Computed values

amorphous In-Ga-Zn-O (In:Ga:Zn = 2:3:1), O atom (bonded to 1 Ga and 3 Zn at 1.89 to 2.11 Å), defect-free, quenched sample 6 / r²SCAN (remark: such values missed their lab check; a learned potential made the glass) / ¹⁷O quadrupole coupling C_Q (eQV_zz/h): 2.67 MHz / electric field gradient asymmetry parameter: 0.55
amorphous In-Ga oxide (In:Ga = 2:1), O atom (bonded to 1 In and 2 Ga; to 2 In and 2 Ga without the defect; 3.16 Å from the defect) at two interstitial H from a split H2 (charge 0; as one H on metal and a hydroxyl; the metals nearest to either H are In at 1.7 Å, Ga at 2.5 Å, In at 2.7 Å, In at 2.8 Å and In at 3.0 Å) / LAK on r2SCAN geometries (remark: such values missed their lab check; a learned potential made the glass) / ¹⁷O quadrupole coupling C_Q (eQV_zz/h): 4.81 MHz
amorphous In-Ga-Zn-O (In:Ga:Zn = 3:1:2), O atom (bonded to 2 In and 2 Zn; 2.61 Å from the defect) (the higher in coupling of 2 such) at interstitial H (charge -1; as H on metal; nearest metals In at 1.9 Å, In at 2.0 Å, Zn at 2.3 Å, Zn at 2.8 Å and In at 3.2 Å) / LAK on r2SCAN geometries (remark: such values missed their lab check; a learned potential made the glass; usually not the lowest form at this charge) / ¹⁷O quadrupole coupling C_Q (eQV_zz/h): 2.72 MHz
amorphous In-Ga-Zn-O (In:Ga:Zn = 1:1:4), O atom (bonded to 2 In, 1 Ga and 1 Zn; 2.92 Å from the defect) at an O vacancy (charge 0; the missing O was bonded to 2 In and 2 Zn; nearest metals In at 1.5 Å, Zn at 1.8 Å, Zn at 2.2 Å, Ga at 3.0 Å and In at 3.1 Å) / HSE06 on r2SCAN geometries (remark: such values missed their lab check; a learned potential made the glass) / ¹⁷O quadrupole coupling C_Q (eQV_zz/h): -1.72 MHz
a-InGaO (In:Ga = 1:2), O atom (bonded to 3 Ga; 2.74 Å from the defect) at an O vacancy holding one H (charge -1; as H on metal; the missing O was bonded to 1 In and 2 Ga; nearest metals Ga at 1.8 Å, In at 2.1 Å, Ga at 2.4 Å, In at 3.0 Å and Ga at 3.6 Å) / r²SCAN (remark: such values missed their lab check; a learned potential made the glass; it may ionize in a larger cell; metals trap two of the electrons, and in HSE06 such forms are almost never as stable as charge +1) / ¹⁷O quadrupole coupling C_Q (eQV_zz/h): 4.68 MHz / electric field gradient asymmetry parameter: 0.42
amorphous In-Ga-Zn-O (In:Ga:Zn = 1:4:1), O atom (bonded to 2 Ga and 1 Zn; 2.67 Å from the defect) at interstitial H (charge -1; as H on metal; nearest metals Ga at 1.6 Å, Ga at 2.1 Å, In at 3.1 Å, Ga at 3.3 Å and Ga at 3.4 Å) / HSE06 on r2SCAN geometries (remark: such values missed their lab check; a learned potential made the glass; usually not the lowest form at this charge; includes a lasting rearrangement of the glass) / ¹⁷O quadrupole coupling C_Q (eQV_zz/h): 6.12 MHz
a-GaZnO (Ga:Zn = 1:1), O atom (bonded to 2 Ga and 1 Zn; 2.55 Å from the defect) at interstitial H (charge +1; as a hydroxyl; nearest metals Ga at 2.3 Å, Ga at 2.3 Å, Zn at 2.4 Å, Ga at 2.7 Å and Zn at 3.0 Å) / r²SCAN (remark: such values missed their lab check; a learned potential made the glass; includes a lasting rearrangement of the glass) / ¹⁷O quadrupole coupling C_Q (eQV_zz/h): 2.81 MHz / electric field gradient asymmetry parameter: 0.68
a-GaZnO (Ga:Zn = 5:1), O atom (bonded to 3 Ga; 3.36 Å from the defect) at interstitial H (charge -1; as a hydroxyl; nearest metals Zn at 2.3 Å, Ga at 2.3 Å, Ga at 2.4 Å, Ga at 2.7 Å and Ga at 3.0 Å) / HSE06 on r2SCAN geometries (remark: such values missed their lab check; a learned potential made the glass; metals trap two of the electrons; includes a lasting rearrangement of the glass) / ¹⁷O quadrupole coupling C_Q (eQV_zz/h): 5.82 MHz
amorphous In-Ga-Zn-O (In:Ga:Zn = 3:2:1), O atom (bonded to 2 Ga and 1 Zn at 1.86 to 1.99 Å), defect-free, quenched sample 3 / HSE06 on r2SCAN geometries (remark: such values missed their lab check; a learned potential made the glass) / ¹⁷O quadrupole coupling C_Q (eQV_zz/h): 5.87 MHz
amorphous In-Ga-Zn-O (In:Ga:Zn = 5:1:6), O atom (bonded to 2 In and 2 Zn; 3.84 Å from the defect) at an O vacancy (charge +2; the missing O was bonded to 2 In and 2 Zn; nearest metals Zn at 2.1 Å, In at 2.2 Å, In at 2.3 Å, Zn at 2.4 Å and Zn at 3.2 Å) / LAK on r2SCAN geometries (remark: such values missed their lab check; a learned potential made the glass) / ¹⁷O quadrupole coupling C_Q (eQV_zz/h): 2.60 MHz
amorphous In-Ga-Zn-O (In:Ga:Zn = 1:2:1), O atom (bonded to 3 Ga; 3.06 Å from the defect) at interstitial H (charge +1; as a hydroxyl; nearest metals Ga at 2.5 Å, Ga at 2.5 Å, Zn at 2.9 Å, In at 3.0 Å and In at 4.0 Å) / r²SCAN (remark: such values missed their lab check; a learned potential made the glass; includes a lasting rearrangement of the glass) / ¹⁷O quadrupole coupling C_Q (eQV_zz/h): 4.18 MHz / electric field gradient asymmetry parameter: 0.78
a-InZnO (In:Zn = 1:3), O atom (bonded to 1 In and 3 Zn at 1.97 to 2.22 Å), defect-free, quenched sample 5 / r²SCAN (remark: such values missed their lab check; a learned potential made the glass) / ¹⁷O quadrupole coupling C_Q (eQV_zz/h): -2.09 MHz / electric field gradient asymmetry parameter: 0.53